Computed values

bond scission in CHCHCCH* to give CHCHC* and CH* on NiSi(010) with a mixed Ni–Si termination (axis convention b < a < c) / harmonic transition-state theory on RPBE//rev-vdW-DF2 (remark: a much lower path may exist) / log10 kf(200 °C) in s⁻¹ -6.8 / log10 kf(300 °C) in s⁻¹ -3.3 / log10 kf(400 °C) in s⁻¹ -0.9 / lg(k_rev/s⁻¹) at 300 °C, site-normalised, unit coverages -3.2
the reaction CCOH* → CCO* + H* on Cu(111) / harmonic transition-state theory on optB88-vdW//rev-vdW-DF2 (remark: the same calculation in rev-vdW-DF2 missed its lab check on barriers) / log10 kf(200 °C) in s⁻¹ 8.5 / log10 kf(300 °C) in s⁻¹ 9.3 / log10 kf(400 °C) in s⁻¹ 9.9 / lg(k_rev/s⁻¹) at 300 °C, site-normalised, unit coverages -0.8
CHOH(a) → CH(a) + OH(a) on the ruthenium (10-15) surface / harmonic transition-state theory on RPBE//rev-vdW-DF2 / log10 kf(200 °C) in s⁻¹ 3.8 / log10 kf(300 °C) in s⁻¹ 5.3 / log10 kf(400 °C) in s⁻¹ 6.3 / lg(k_rev/s⁻¹) at 300 °C, site-normalised, unit coverages -6.3
reaction Al(CH3)(Cp)* → Al(Cp)* + CH3* on Al-terminated Al3Ti(110) / harmonic transition-state theory on optB88-vdW//rev-vdW-DF2 (remark: the same calculation in rev-vdW-DF2 missed its lab check on barriers) / log10 kf(200 °C) in s⁻¹ 11.6 / log10 kf(300 °C) in s⁻¹ 11.8 / log10 kf(400 °C) in s⁻¹ 11.9 / lg(k_rev/s⁻¹) at 300 °C, site-normalised, unit coverages 11.2
dissociation of adsorbed BF into B* and F* on Mo(110) at a B precoverage of 23.2 nm⁻², simulation cell of 1.12 nm² in the surface plane / harmonic transition-state theory on RPBE//rev-vdW-DF2 (remark: the barrier may be too high, as the path starts above the reactants' lowest state) / log10 kf(200 °C) in s⁻¹ -3.2 / log10 kf(300 °C) in s⁻¹ -0.5 / log10 kf(400 °C) in s⁻¹ 1.5 / lg(k_rev/s⁻¹) at 300 °C, site-normalised, unit coverages 0.2
the reaction N2* → 2 N* on Hf/N-terminated HfN(100) / harmonic transition-state theory on optB88-vdW//rev-vdW-DF2 (remark: the same calculation in rev-vdW-DF2 missed its lab check on barriers; the program warned about an electronic state; a much lower path may exist; an earlier saddle may be higher) / log10 kf(200 °C) in s⁻¹ -15.6 / log10 kf(300 °C) in s⁻¹ -10.9 / log10 kf(400 °C) in s⁻¹ -7.6 / lg(k_rev/s⁻¹) at 300 °C, site-normalised, unit coverages 0.7 / common logarithm of the reaction probability per molecule striking the surface from the gas at 300 °C -19.6
elementary step SiCl3N(CH3)2* + * → N(CH3)2* + SiCl3* on tetragonal MoSi2(112) with Si termination / harmonic transition-state theory on rev-vdW-DF2 (remark: this method missed its lab check on barriers; a lower path, on which other bonds change too, may exist; only an estimate, as no saddle converged) / log10 kf(200 °C) in s⁻¹ 2.9 / log10 kf(300 °C) in s⁻¹ 4.8 / log10 kf(400 °C) in s⁻¹ 6.1 / lg(k_rev/s⁻¹) at 300 °C, site-normalised, unit coverages -4.4 / common logarithm of the reaction probability per molecule striking the surface from the gas at 300 °C -5.8
reaction Al(N(CH3)2)(Cp)* → Al(N(CH3)2)* + (Cp)* on Al-terminated θ-CuAl2(001) / harmonic transition-state theory on optB88-vdW//rev-vdW-DF2 (remark: the same calculation in rev-vdW-DF2 missed its lab check on barriers) / log10 kf(200 °C) in s⁻¹ 5.2 / log10 kf(300 °C) in s⁻¹ 6.4 / log10 kf(400 °C) in s⁻¹ 7.3 / lg(k_rev/s⁻¹) at 300 °C, site-normalised, unit coverages 9.0